compound & symmetry & system & method & remark & result \\
\hline
amorphous In-Ga-Zn oxide (In:Ga:Zn = 2:3:1) & - & O atom (neighbours Ga at 1.89 Å (which has 4 O), In at 2.21 Å (4 O), In at 2.30 Å (6 O), In at 2.35 Å (4 O); 2.48 Å from the defect) at an O vacancy holding two H (charge 0; as two H on metals; the missing O was bonded to 1 In and 2 Ga; nearest metals Ga at 2.0 Å, In at 2.1 Å, Ga at 2.5 Å, In at 3.0 Å and Ga at 3.4 Å) & HSE06 ΔSCF on r2SCAN geometries & not checked against measurements; a learned potential made the glass & core-electron binding energy shift ΔCEBE of O 1s from the O mean in the defect-free film 0.04 eV \\
amorphous HfO2 between Ti3AlC(001) electrodes & - & O atom (bonded to 1 Ti at 1.98 Å and 2 Hf at 2.02 to 2.06 Å; 4.1 Å from the defect's centre; 2.0 Å into the amorphous HfO2 from the electrode's outer plane) at O on C's site (2.0 Å into the electrode from the electrode's outer plane) in a stack & PBEsol ΔSCF on r2SCAN geometries & atoms' shifts narrowly missed their lab check; one small model of the interface; the stack's own moments are left out; the shift's zero is unsure by a few tenths of an eV & O 1s binding energy minus its average over sites 3 to 5.5 Å from the metal in amorphous HfO$_{2}$ without the defect -0.43 eV; initial-state O 1s binding-energy shift with respect to the mean peak position 3–5.5 Å from the metal in amorphous HfO$_{2}$ without the defect -0.08 eV; final-state component of the O 1s CLS vs. the mean line in defect-free a-HfO$_{2}$ at 3–5.5 Å from the metal -0.35 eV \\
amorphous In-Zn oxide (In:Zn = 2:1) & - & O atom (neighbours Zn at 2.07 Å (which has 4 O), In at 2.14 Å (6 O), In at 2.18 Å (5 O), In at 2.25 Å (5 O)), defect-free, quenched sample 3 & r2SCAN ΔSCF & not checked against measurements; a learned potential made the glass & core-electron binding energy shift ΔCEBE of O 1s from the O mean in the defect-free film 0.35 eV \\
a-In–Ga–Zn–O with cation ratio In:Ga:Zn = 1:4:1 & - & O atom (neighbours Ga at 1.85 Å (which has 4 O), Ga at 1.98 Å (5 O), In at 2.20 Å (6 O), Zn at 2.24 Å (5 O)), pristine, quenched model 3 & r2SCAN ΔSCF & not checked against measurements; a learned potential made the glass & core-electron binding energy shift ΔCEBE of O 1s from the O mean in the defect-free film 0.46 eV \\
amorphous Al2O3 on amorphous In3GaZn2O8 & - & O atom (bonded to 1 Zn at 1.95 Å and 3 In at 2.17 to 2.24 Å; 2.7 Å from the defect's centre; 5.6 Å into the amorphous In3GaZn2O8 from the interface) at an O vacancy with added N (charge -1; 6.8 Å into the amorphous In3GaZn2O8 from the interface) in a stack & PBEsol ΔSCF on HSE06 geometries & atoms' shifts narrowly missed their lab check; one small model of the interface; includes a wider rearrangement of the stack & change in the same atom's O 1s binding energy on introducing the defect -0.38 eV; O 1s chemical shift due to initial-state effects, relative to the same atom in the defect-free system -0.36 eV; contribution of final-state screening to the oxygen 1s XPS shift compared with the same atom without the defect -0.02 eV \\
a-Al$_{2}$O$_{3}$ (7.2 OH/nm²) & - & O atom (in a molecule with no bond to the surface; bonded to C; one of 3 alike) of intact adsorbed tricarbonyl(2,3-dimethylbutadiene)ruthenium, surface coverage 0.90 nm⁻² & HSE06 ΔSCF on r2SCAN+rVV10 geometries & not checked against measurements; one small patch, and a learned potential made the glass; the surface is metastable, as it has a lower form & core-level O 1s binding-energy shift (relative to O bonded to C in gaseous Ru(dmbd)(CO)3) -0.12 eV \\
InGaZnO$_{4}$ in the amorphous phase & - & O atom (neighbours Zn at 1.91 Å (which has 4 O), Ga at 1.93 Å (5 O), In at 2.06 Å (5 O); 3.18 Å from the defect) at an O vacancy with one H 2.3 Å away (charge -1; as H on metal; the missing O was bonded to 3 In and 1 Ga; the metals nearest to the vacant site are In at 1.9 Å, In at 1.9 Å, Ga at 2.1 Å, In at 2.6 Å and Ga at 3.6 Å) & HSE06 ΔSCF on r2SCAN geometries & not checked against measurements; a learned potential made the glass; it may ionize in a larger cell; metals trap two of the electrons, and in HSE06 such forms are almost never as stable as charge +1; without the cell's charged background, about 0.2 eV higher per unit of positive charge & core-electron binding energy shift ΔCEBE of O 1s from the O mean in the defect-free film -0.49 eV \\
amorphous In-Ga oxide (In:Ga = 1:2) & - & O atom (neighbours Ga at 1.88 Å (which has 3 O), Ga at 1.88 Å (4 O), Ga at 1.92 Å (4 O); 2.52 Å from the defect) at an O vacancy holding one H (charge -1; as H on metal; the missing O was bonded to 3 Ga; nearest metals Ga at 1.6 Å, Ga at 2.1 Å, Ga at 2.9 Å, In at 3.1 Å and In at 3.4 Å) & r2SCAN ΔSCF & not checked against measurements; a learned potential made the glass; metals trap two of the electrons, and in HSE06 such forms are almost never as stable as charge +1; includes a lasting rearrangement of the glass; without the cell's charged background, about 0.2 eV higher per unit of positive charge & core-electron binding energy shift ΔCEBE of O 1s from the O mean in the defect-free film 0.52 eV \\
monoclinic zirconium dioxide & - & Au incorporated on the Zr sublattice ($\mathrm{Au_{Zr}}$), charge -3, atom: O with 3 Zr at 2.05 to 2.16 Å, 2.4 Å from the defect & r2SCAN ΔSCF & such values missed their lab check & ΔE$_{B}$(O 1s) relative to the same site in the perfect lattice -1.20 eV; O 1s BE shift referenced to the mean over O sites in the pristine host -0.97 eV; initial-state term of ΔE$_{B}$(O 1s) (defective minus perfect crystal, same site) -1.14 eV; ΔE$_{B}$(O 1s) due to final-state effects (vs. the same site in the pristine host) -0.06 eV \\
amorphous oxide of In and Ga in the atomic ratio 1:5 & - & O atom (neighbours Ga at 1.81 Å (which has 4 O), Ga at 2.03 Å (6 O), Ga at 2.05 Å (5 O), Ga at 2.19 Å (5 O); 2.34 Å from the defect) at an O vacancy (charge +2; the missing O was bonded to 3 Ga; nearest metals Ga at 2.1 Å, Ga at 2.5 Å, Ga at 2.8 Å, Ga at 3.1 Å and Ga at 3.2 Å) & HSE06 ΔSCF on r2SCAN geometries & not checked against measurements; a learned potential made the glass; without the cell's charged background, about 0.2 eV higher per unit of positive charge & core-electron binding energy shift ΔCEBE of O 1s from the O mean in the defect-free film 0.38 eV \\
amorphous oxide of In and Zn in the atomic ratio 1:1 & - & O atom (of a hydroxyl; neighbours Zn at 2.08 Å (which has 4 O), In at 2.25 Å (5 O), In at 2.39 Å (6 O); H at 1.002 Å; 1.0 Å from the defect) at interstitial H (charge -1; as a hydroxyl; nearest metals In at 2.6 Å, Zn at 2.6 Å, In at 2.6 Å, In at 2.9 Å and Zn at 2.9 Å) & r2SCAN ΔSCF & a learned potential made the glass; metals trap two of the electrons, and in HSE06 such forms are almost never as stable as charge +1; includes a lasting rearrangement of the glass; without the cell's charged background, about 0.2 eV higher per unit of positive charge & core-electron binding energy shift ΔCEBE of O 1s from the O mean in the defect-free film 1.11 eV \\
amorphous oxide of In and Zn in the atomic ratio 1:3 & - & O atom (neighbours Zn at 2.06 Å (which has 4 O), Zn at 2.08 Å (4 O), In at 2.13 Å (4 O), In at 2.17 Å (5 O); 2.64 Å from the defect) at an O vacancy holding one H (charge +1; as H on metal; the missing O was bonded to 1 In and 3 Zn; nearest metals Zn at 1.7 Å, Zn at 2.2 Å, In at 2.2 Å, Zn at 2.5 Å and Zn at 3.2 Å) & LAK ΔSCF on r2SCAN geometries & not checked against measurements; a learned potential made the glass; without the cell's charged background, about 0.2 eV higher per unit of positive charge & core-electron binding energy shift ΔCEBE of O 1s from the O mean in the defect-free film 0.55 eV \\
Ir(111)-(2×2) with 0.25 ML of O in fcc sites & - & O atom (bonded to C, and to Ir of the surface) of intact adsorbed EtCOOH, surface coverage 0.98 nm⁻² & r2SCAN ΔSCF on r2SCAN+rVV10 geometries & not checked against measurements; at best metastable, as a reacted form is lower & core-level O 1s binding-energy shift (relative to O bonded to C in gaseous EtCOOH, after adding the adsorbate-free surface's work function) -0.32 eV; initial-state part of the O 1s shift (relative to O bonded to C in gaseous EtCOOH, after adding the adsorbate-free surface's work function) 2.50 eV; final-state (screening) part of the O 1s shift (relative to O bonded to C in gaseous EtCOOH, after adding the adsorbate-free surface's work function) -2.82 eV \\
amorphous oxide of Ga and Zn in the atomic ratio 2:1 & - & O atom (neighbours Ga at 1.83 Å (which has 4 O), Ga at 1.90 Å (3 O), Zn at 2.09 Å (4 O); 2.79 Å from the defect) at interstitial H (charge -1; as H on metal; nearest metals Ga at 1.6 Å, Ga at 2.7 Å, Zn at 3.0 Å, Zn at 3.0 Å and Ga at 3.1 Å) & HSE06 ΔSCF on r2SCAN geometries & not checked against measurements; a learned potential made the glass; usually not the lowest form at this charge; without the cell's charged background, about 0.2 eV higher per unit of positive charge & core-electron binding energy shift ΔCEBE of O 1s from the O mean in the defect-free film 0.00 eV \\
Ga$_{2}$O$_{3}$ in the amorphous phase & - & O atom (neighbours Ga at 1.84 Å (which has 5 O), Ga at 1.93 Å (5 O), Ga at 1.94 Å (5 O)), pristine, quenched model 5 & r2SCAN ΔSCF & not checked against measurements; a learned potential made the glass & core-electron binding energy shift ΔCEBE of O 1s from the O mean in the defect-free film -0.67 eV \\
a-Al$_{2}$O$_{3}$/a-SiO$_{2}$ stack & - & O atom (bonded to 2 Si at 1.61 to 1.63 Å with an angle of 151°; 3.6 Å from the defect's centre; 5.4 Å into the amorphous SiO2 from the interface) at interstitial H (charge +1; 3.3 Å into the amorphous SiO2 from the interface) in a stack & r2SCAN ΔSCF on HSE06 geometries & atoms' shifts narrowly missed their lab check; one small model of the interface & change in the same atom's O 1s binding energy on introducing the defect 0.78 eV \\
a-In–Ga–Zn–O with cation ratio In:Ga:Zn = 2:1:1 & - & O atom (neighbours Zn at 1.93 Å (which has 4 O), In at 2.09 Å (6 O), In at 2.13 Å (5 O); 2.51 Å from the defect) at an O vacancy with one H 2.6 Å away (charge -1; as H on metal; the missing O was bonded to 2 In and 2 Zn; the metals nearest to the vacant site are Zn at 1.6 Å, In at 1.9 Å, In at 2.1 Å, Zn at 2.5 Å and Zn at 3.5 Å) & HSE06 ΔSCF on r2SCAN geometries & not checked against measurements; a learned potential made the glass; metals trap two of the electrons, and in HSE06 such forms are almost never as stable as charge +1; without the cell's charged background, about 0.2 eV higher per unit of positive charge & core-electron binding energy shift ΔCEBE of O 1s from the O mean in the defect-free film -0.67 eV \\
a-ZrO$_{2}$/a-Al$_{2}$O$_{3}$ stack & - & O atom (bonded to 2 Al at 1.73 to 1.76 Å with an angle of 115°; 3.3 Å from the defect's centre; 4.7 Å into the amorphous Al2O3 from the other interface) at an O vacancy (charge 0; 5.2 Å into the amorphous Al2O3 from the interface) in a stack & PBEsol ΔSCF on HSE06 geometries & atoms' shifts narrowly missed their lab check; one small model of the interface & change in the same atom's O 1s binding energy on introducing the defect -0.06 eV; O 1s chemical shift due to initial-state effects, relative to the same atom in the defect-free system -0.01 eV; contribution of final-state screening to the oxygen 1s XPS shift compared with the same atom without the defect -0.05 eV \\
OH-terminated anatase TiO$_{2}$(001) (4.7 terminal OH nm⁻²) & - & O atom (in Br2HOTi; bonded to H and Ti, and to Ti of the surface) of the adsorbed product of the step O-TiBr3* + H2O → O-TiBr2(OH)* + HBr (earlier: TiBr4 binds at O-H and loses Br as HBr), surface coverage 0.78 nm⁻² & PBEsol ΔSCF on r2SCAN+rVV10 geometries & not checked against measurements; the real surface's full reconstruction is left out; the product may have lower forms & O 1s core-level shift with respect to O bound to 2 H atoms in gaseous H$_{2}$O -2.66 eV \\
amorphous oxide of Ga and Zn in the atomic ratio 1:1 & - & O atom (of a hydroxyl; neighbours Ga at 1.83 Å (which has 4 O), Ga at 1.92 Å (5 O); H at 1.013 Å; 1.01 Å from the defect) at interstitial H (charge +1; as a hydroxyl; nearest metals Zn at 2.5 Å, Ga at 2.5 Å, Ga at 2.5 Å, Ga at 2.6 Å and Zn at 2.8 Å) & LAK ΔSCF on r2SCAN geometries & a learned potential made the glass; includes a lasting rearrangement of the glass; without the cell's charged background, about 0.2 eV higher per unit of positive charge & core-electron binding energy shift ΔCEBE of O 1s from the O mean in the defect-free film 1.37 eV \\
amorphous Ga-Zn oxide (Ga:Zn = 1:5) & - & O atom (neighbours Zn at 1.96 Å (which has 4 O), Zn at 1.96 Å (4 O), Zn at 2.01 Å (4 O), Zn at 2.02 Å (4 O)), defect-free, quenched sample 7 & HSE06 ΔSCF on r2SCAN geometries & not checked against measurements; a learned potential made the glass & core-electron binding energy shift ΔCEBE of O 1s from the O mean in the defect-free film -0.56 eV \\
α-cristobalite SiO$_{2}$(101) slab with single (Q3) silanols at a coverage of 4.9 nm⁻² & - & O atom (in a molecule with no bond to the surface; bonded to C; one of 2 alike) of intact adsorbed RuCpEt(CO)2, surface coverage 0.61 nm⁻² & r2SCAN ΔSCF on r2SCAN+rVV10 geometries & not checked against measurements & core-level O 1s binding-energy shift (relative to O bonded to C in gaseous RuCpEt(CO)2) 0.28 eV; initial-state part of the O 1s shift (relative to O bonded to C in gaseous RuCpEt(CO)2) 0.88 eV; final-state (screening) part of the O 1s shift (relative to O bonded to C in gaseous RuCpEt(CO)2) -0.60 eV \\
model 3 of the SiO$_{2}$/Si(001) interface & - & O atom (bonded to 2 Si at 1.60 to 1.63 Å with an angle of 154°; 4.2 Å from the defect's centre; 0.3 Å into the amorphous SiO2 from the interface) at a Si vacancy with added 3 H (charge -1; 3.3 Å into the Si from the interface) in a stack & HSE06 ΔSCF & atoms' shifts narrowly missed their lab check; one small model of the interface & change in the same atom's O 1s binding energy on introducing the defect -0.27 eV \\
bare CoSi2(111), ending in a Si-Co-Si trilayer & - & O atom (bonded to C and Ti, and to Si of the surface; one of 3 alike) of intact adsorbed Ti(OMe)4, coverage 0.91 per nm² & PBEsol ΔSCF on r2SCAN+rVV10 geometries & not checked against measurements & core-level O 1s binding-energy shift (relative to O bonded to C and Ti in gaseous Ti(OMe)4, after adding the adsorbate-free surface's work function) 1.12 eV \\
layer of (001)-oriented m-HfO$_{2}$ with an amorphous SiO$_{2}$ underlayer & - & O atom (bonded to 1 Si at 1.59 Å and 1 Hf at 1.99 Å with an angle of 141°; 4.6 Å from the defect's centre; 1.3 Å into the amorphous SiO2 from the interface) at an O vacancy (charge -1; spin moment 1 μB; 0.6 Å into the amorphous SiO2 from the interface) in a stack & HSE06 ΔSCF & atoms' shifts narrowly missed their lab check; one small model of the interface; the mean of any spin-split line & change in the same atom's O 1s binding energy on introducing the defect -0.36 eV \\
Si(001)/SiO$_{2}$/HfO$_{2}$ stack & - & O atom (bonded to 2 Si at 1.64 to 1.68 Å with an angle of 140°; 5.8 Å from the defect's centre; 0.1 Å into the Si from the Si/SiO2 interface at the channel's upper face) at interstitial H (charge -1; 1.4 Å into the amorphous SiO2 from the Si/SiO2 interface at the channel's upper face) in a stack & HSE06 ΔSCF & atoms' shifts narrowly missed their lab check; one small model of the interface & change in the same atom's O 1s binding energy on introducing the defect -0.40 eV \\
rhombohedral LAO & R$\bar{3}$c & vacancy-N pair ($\mathrm{V_{Al}}$–$\mathrm{N_{O}}$), charge +2, atom: O with 1 N at 1.28 Å and 4 La at 2.67 to 3.00 Å, 1.3 Å from the defect & HSE06 ΔSCF on r2SCAN geometries & such values missed their lab check & change in oxygen 1s binding energy from its perfect-crystal value 4.04 eV \\
hydroxylated hexagonal La2O3(0001), with 10.0 OH per nm² & - & surface O atom (bonded to 2 H and 2 La; donating an H bond to F, donating an H bond to O; 0.2 Å above the adsorbate-free surface's top heavy atom) beside intact adsorbed MoF6, coverage 0.83 per nm² & r2SCAN ΔSCF on r2SCAN+rVV10 geometries & its lab check passed, but had no case like this; one of several forms of this termination; the surface is metastable, as it has a lower form; the substrate's O line converged slowly; a bond of the surface opens; a little less sure, as it converged slowly & XPS chemical shift of O 1s from the substrate component 4.35 eV; final-state component of the O 1s CLS (referenced to the substrate line) 2.01 eV \\
TiN(001)/a-SiO$_{2}$/TiN(001) stack with 1.7 extra O atoms per nm² & - & O atom (bonded to 1 Si at 1.61 Å and 1 Ti at 1.89 Å with an angle of 116°; 4.2 Å from the defect's centre; 1.9 Å into the amorphous SiO2 from the electrode's outer plane) at La on Si's site (2.9 Å into the amorphous SiO2 from the electrode's outer plane) in a stack & PBEsol ΔSCF on r2SCAN geometries & atoms' shifts narrowly missed their lab check; one small model of the interface; atoms move off their sites; the shift's zero is unsure by a few tenths of an eV & O 1s binding energy minus its average over sites 3 to 5.5 Å from the metal in amorphous SiO$_{2}$ without the defect -2.45 eV; initial-state O 1s binding-energy shift with respect to the mean peak position 3–5.5 Å from the metal in amorphous SiO$_{2}$ without the defect -1.10 eV; final-state component of the O 1s CLS vs. the mean line in defect-free a-SiO$_{2}$ at 3–5.5 Å from the metal -1.35 eV \\